At the DFT (PBE) level, the (010) surface of CoNiSi2 (Pmc21) (17.5 Å film) shows a work function φ of 4.17 eV. According to revPBE, a (11-20) slab of PdFe (R-3m) (t_film = 9.5 Å) has a work function φ of 3.98 eV. At the DFT (r2SCAN) level, the (010) surface of Hf4CN3 (C2/m) (6.4 Å film) shows a work function φ of 3.41 eV. According to DFT (PBEsol), a (0 0 1) slab of GaPd₂ (Pnma) (t_film = 3.9 Å) has a work function φ of 4.68 eV. At the PBEsol+D3(BJ) level, a (1 0 0) slab of AlGa₂Sb₃ (Imm2) (t_film = 6.5 Å) shows a work function φ of 4.66 eV. At the DFT (PBEsol) level, a (0 1 0) slab of WRuO₅ (Amm2) (t_film = 9.8 Å) shows a work function φ of 5.20 eV. According to DFT (PBE), a (1 1 0) slab of NiPt₂Fe (P4/mmm) (t_film = 7.7 Å) has a work function φ of 5.06 eV. According to DFT (PBE), the (110) surface of B2 RhAl (Pm-3m) (10.6 Å film) has a work function φ of 4.84 eV. At the SCAN level, Ti-site Al in a sheet of TiS₂ (x_Al = 25%) shows a work function φ of 6.82 eV. At the PBE+D3 level, a (1 0 0) slab of epsilon-SnAg₃ (Pmmn) (t_film = 7.1 Å) shows a work function φ of 4.43 eV. At the DFT (PBEsol) level, a (0 1 0) slab of Sn₃Ge₂Pb (Imm2) (t_film = 13.4 Å) shows a work function φ of 4.40 eV. At the vdW-DF-C09 level, a (0 0 1) slab of rock-salt MnO (Fm-3m) (t_film = 4.3 Å) (remark: not the ground state) shows a work function φ of 3.01 eV.